Compound & Symmetry & Case & Functional & Bond length H-P (at the defect, 64-site cell, one k-point) [Å] & Mean distance from B to 3 P neighbours (for the defect's B, 64-site cell, one k-point) [Å] & Net spin moment [μB] \\
\hline
zinc-blende indium phosphide & F-43m & B$_{\mathrm{In}}$-H$_{\mathrm{i}}$ associate, q = +1, C3v & r2SCAN & 1.415 & 1.971 & 0 \\